Simulation summary

LaLuRh₆B₄ in P6/mmm
functional: WC
remark: doubtful: it includes the strain energy of another functional's geometry
energy of mixing from LaRh3B2 and LuRh3B2 in the P6/mmm structure: 8.699 meV/atom